crystal, functional, remark, reaction energy ΔE for the diffusion step [eV], diffusion barrier [eV]
"Tl hopping along O-Si⁴⁺-O at a Si(001)/SiO2 interface, model A (around 30: Si-O-Si 161° and 154°)", PET-MAD (a learned potential), -, 0.0651, 0.469
oxygen migration along the Ge-CH2-Si⁴⁺ bridge with germanium in place of one Si⁴⁺ and CH2 in place of O in amorphous SiO2 with a single oxygen vacancy (across 44: Si-O-Si angle of 162°), PET-MAD (a learned potential), -, -0.251, 2.55
"B jump between two O neighbors of Si³⁺ in oxygen-deficient amorphous SiO2 (one O vacancy, hop around site 1, Si-O-Si bond angles of 115° and 127°)", "r²SCAN (VASP, on a learned potential's structure)", -, 0.739, 3.86
"Ge atom moving along the interfacial Si(II)–O–Si(IV) linkage (across 26, 159° Si–O–Si angle) in Si(001)/SiO2 with interface roughness", "r²SCAN (CP2K, relaxed)", -, 0.0921, 0.471
"S hopping along S(for O)-Si⁴⁺-S(for O) in amorphous SiO2, model A (around 30: Si-O-Si 127° and 132°)", PET-MAD (a learned potential), -, 1.31, 1.87
"Be atom migrating along Si(0)–Si(II)–O in Si(001)–SiO2 interface model A (entry 12, 2.33 Å Si–Si bond, 138° Si–O–Si angle) strained by -3.5%", PET-MAD (a learned potential), -, 0.220, 0.962
P jump across Si(II)-O-Si(IV) bridge no. 29 (bond angle 160°) in model B of the SiO2/Si(001) interface carrying a total charge of +1, "r²SCAN (VASP, on a learned potential's structure)", -, 0.587, 1.34
"O hopping along O-Si⁴⁺-O at a Si(001)/SiO2 interface, model B (around 3: Si-O-Si 123° and 134°)", PET-MAD (a learned potential), -, -0.321, 0.453
"O hopping along Si¹⁺-CH2(for O)-Si³⁺ at a Si(001)/SiO2 interface, model B (across 31: Si-O-Si 167°) at +7.0% strain", PET-MAD (a learned potential), -, -0.446, 2.83
"Si⁰–Si³⁺–CH2 diffusion pathway of nitrogen, with the CH2 group in place of oxygen, for entry 19 (2.37 Å Si–Si bond, 139° Si–O–Si angle) in model A of the Si(110)–SiO2 interface", PET-MAD (a learned potential), -, 1.91, 2.48
"Ga migration along O-Sc-O (Sc substituting for Si⁴⁺) at the Si(110)/SiO2 interface under +5.0% strain (model C, around site 2, Si-O-Si angles 123° and 140°)", PET-MAD (a learned potential), -, 0.234, 0.264
"Ga migration along O-Y-O (Y substituting for Si⁴⁺) at the Si(110)/SiO2 interface under +4.5% strain (model C, around site 2, Si-O-Si angles 123° and 140°)", hybrid DFT (HSE06), the structure didn't stay intact, 0.217, 0.274
"Al hopping along Si¹⁺-Si³⁺-O at a rough Si(001)/SiO2 interface (entry 16: Si-Si 2.34 Å, Si-O-Si 138°) with charge +2", "r²SCAN (CP2K, relaxed, mesh: 1)", -, -0.578, 1.83
Si hopping along Si³⁺-O-Si⁴⁺ in amorphous SiO2 with an oxygen vacancy (across 2: Si-O-Si 117°) at +0.2% strain, PET-MAD (a learned potential), -, 0.0474, 0.895
"Ge hopping along Si¹⁺-Se(for O)-Si⁴⁺ at a Si(110)/SiO2 interface, model A (across 28: Si-O-Si 150°) at +4.0% strain", hybrid DFT (HSE06), -, -0.095, 0.77
"Si⁰–Si³⁺–CH2 diffusion pathway of sulfur, with the CH2 group in place of oxygen, for entry 2 (2.33 Å Si–Si bond, 124° Si–O–Si angle) in model A of the Si(001)–SiO2 interface", PET-MAD (a learned potential), -, 0.854, 2.63
"Si hopping along Si⁰-Si²⁺-CH2(for O) at a Si(110)/SiO2 interface, model D (entry 40: Si-Si 2.34 Å, Si-O-Si 140°)", PET-MAD (a learned potential), -, 0.0361, 0.961
"Si hopping along Ge(for Si²⁺)-O-Si²⁺ at a Si(001)/SiO2 interface, model A (across 10: Si-O-Si 139°)", PET-MAD (a learned potential), -, 0.918, 1.72
"S hopping along Ge(for Si¹⁺)-Se(for O)-Si⁴⁺ at a Si(111)/SiO2 interface, model C (across 20: Si-O-Si 135°)", PET-MAD (a learned potential), -, -0.0366, 1.26
"O hopping along Ge(for Si⁰)-Si²⁺-BH(for O) at a Si(001)/SiO2 interface, model A (entry 20: Si-Si 2.36 Å, Si-O-Si 139°)", hybrid DFT (HSE06), -, -1.51, 1.44
"Ge(Si3+ site)-O-Si4+ migration pathway of boron in Si(110)/SiO2 interface structure A (strain +4.4%, across #19, Si-O-Si = 143 deg)", PET-MAD (a learned potential), -, -0.181, 0.78
"Ge hopping along Si⁰-C(for Si¹⁺)-CH2(for O) at a Si(110)/SiO2 interface, model A (entry 46: Si-Si 2.36 Å, Si-O-Si 146°) at +1.4% strain", "r²SCAN (VASP, on a learned potential's structure, mesh: 2, spin orbit: False)", -, -0.523, 1.68
"arsenic diffusion via the Si²⁺–O–Si⁴⁺ bridge (across site 21, ∠Si–O–Si = 148°) in Si(001)/SiO2 interface model A", "HSE06 (CP2K, on a learned potential's structure)", -, 0.437, 0.887
O hopping along Sn(for Si³⁺)-CH2(for O)-Si⁴⁺ in amorphous SiO2 with an oxygen vacancy (across 38: Si-O-Si 148°) at +5.0% strain, PET-MAD (a learned potential), -, -0.312, 0.747
"Li atom migrating along Si(0)–Si(II)–O in Si(001)–SiO2 interface model A (entry 10, 2.37 Å Si–Si bond, 138° Si–O–Si angle) strained by +4.0%", PET-MAD (a learned potential), -, -0.753, 0.141
"interfacial C in -10.0%-strained Si(111)/SiO2 (hop path Si⁰→Si³⁺→O, model A, entry #55: r(Si–Si) = 2.34 Å, θ(Si–O–Si) = 143°)", PET-MAD (a learned potential), -, 1.65, 1.65
"S migration along the Sn–Se–Ge path at the Si(111)/SiO2 interface, with Sn, Se and Ge replacing Si¹⁺, O and Si⁴⁺, respectively (model C, across 30, Si–O–Si angle 144°)", PET-MAD (a learned potential), -, 0.100, 0.985
"P jump along Si(0)–Si(III)–S (S on the O site) at the SiO2/Si(110) interface (structure A, entry 43, Si–Si = 2.37 Å, Si–O–Si = 145°) strained by +6.3%", PET-MAD (a learned potential), -, 0.674, 1.20
"platinum jump along Si(IV)-O-Si(IV) in amorphous SiO2 model A (across bridge 5, Si-O-Si bond angle of 125°)", "HSE06 (CP2K, on relaxed structures)", -, 0.480, 1.90
"nitrogen jump along Si(IV)-O-Si(IV) in amorphous SiO2 model A (across bridge 1, Si-O-Si bond angle of 119°)", "r²SCAN (VASP, relaxed, cutoff ev: 600, force limit: 0.02)", -, 0.0506, 0.838
"N hopping along NH(for O)-Si⁴⁺-NH(for O) at a Si(110)/SiO2 interface, model A (around 19: Si-O-Si 139° and 147°) at -1.2% strain", hybrid DFT (HSE06), -, -0.196, 2.48
"As hopping along Si⁰-Ge(for Si³⁺)-O at a Si(110)/SiO2 interface, model A (entry 1: Si-Si 2.33 Å, Si-O-Si 125°) with charge -1", PET-MAD (a learned potential), -, -0.704, 0.28